DFT results

Compound & System & Method & Remark & Result \\
\hline
an extra F atom in amorphous Ru37Ta37N26 & in one cell, at the most stable site, with nearby atoms Ta 2.21, Ta 2.22, N 2.53, Ta 2.55 Å away & r²SCAN & a learned potential made the glass & ν$_{min}$ of the three F modes (host fixed) 238 cm⁻¹; middle of the three F normal-mode frequencies in a rigid host 279 cm⁻¹; frequency of the highest of three localized F vibrations with the host held fixed 344 cm⁻¹ \\
one fluorine atom introduced into the amorphous Ta$_{50}$N$_{32}$O$_{18}$ structure & highest transition state along the easiest infinite diffusion path in a single cell, Ta neighbor distances 2.00/2.12/2.19 Å & r²SCAN & a learned potential made the glass; no mode is imaginary here, as the unstable one also moves the host & ν$_{min}$ of the three F modes (host fixed) 154 cm⁻¹; middle of the three F normal-mode frequencies in a rigid host 382 cm⁻¹; frequency of the highest of three localized F vibrations with the host held fixed 584 cm⁻¹ \\
one fluorine atom introduced into the amorphous W$_{2}$N structure & single cell, lowest-energy site, W neighbors at 2.14, 2.19, 2.46 and 2.70 Å & r²SCAN & a most stable site has a host atom moved to another place, and a lower one may have been missed; a learned potential made the glass & ν$_{min}$ of the three F modes (host fixed) 104 cm⁻¹; middle of the three F normal-mode frequencies in a rigid host 302 cm⁻¹; frequency of the highest of three localized F vibrations with the host held fixed 398 cm⁻¹ \\
subsurface interstitial F under the Si/Ti-terminated TiSi(210) surface & axes b < c < a, 1.0 F atoms/nm², most stable site up to 2.15 Å deep & rev-vdW-DF2 & a host atom moved far off its site & F local vibrational mode (LVM) frequency, lowest of three, host frozen 224 cm⁻¹; second lowest of the three F normal-mode frequencies in a rigid host 309 cm⁻¹; frequency ν of the stiffest of the three localized F modes with the host held fixed 407 cm⁻¹ \\
F occupying an interstitial site under the Si-terminated (021) face of C49-TiSi$_{2}$ & axes a < c < b, 1.2 F atoms/nm², most stable site up to 2.37 Å deep & rev-vdW-DF2 & the real surface would probably be partly covered by its own adatoms; a host atom moved far off its site; metastable, as a structure with a displaced host atom lies lower & F local vibrational mode (LVM) frequency, lowest of three, host frozen 197 cm⁻¹; second lowest of the three F normal-mode frequencies in a rigid host 271 cm⁻¹; frequency ν of the stiffest of the three localized F modes with the host held fixed 326 cm⁻¹ \\
adatom of fluorine on the (110)-oriented rhodium surface & F at 1.6 at./nm², strongest binding site & rev-vdW-DF2 & - & F local vibrational mode (LVM) frequency, lowest of three, host frozen 43 cm⁻¹; second lowest of the three F normal-mode frequencies in a rigid host 155 cm⁻¹; frequency ν of the stiffest of the three localized F modes with the host held fixed 354 cm⁻¹ \\
interstitial F in the subsurface of Si-terminated ZrSi$_{2}$(021) & axes c < a < b, the most weakly bound atom of an adsorbed layer of 4.9 F atoms/nm² (3 per cell), with the others left on the surface, most stable site up to 2.58 Å deep & rev-vdW-DF2 & metastable, as a structure with another adatom moved lies lower & F local vibrational mode (LVM) frequency, lowest of three, host frozen 209 cm⁻¹; second lowest of the three F normal-mode frequencies in a rigid host 243 cm⁻¹; frequency ν of the stiffest of the three localized F modes with the host held fixed 487 cm⁻¹ \\